Simulation summary

## wurtzite AlN (P63mc), Ge on Al's site next to a vacancy of Al, charge +1, spin 3/2, about Cs symmetry, nucleus: Al with 4 N at 1.87 to 1.90 Å, 3.18 Å from the atom with the most spin, mean of 2 alike
DD-PBE0 on HSE06 geometries results
quadrupole coupling eQVzz/h of ²⁷Al: 3.93 MHz
net spin on the atom (in its Voronoi cell): 0.000 electrons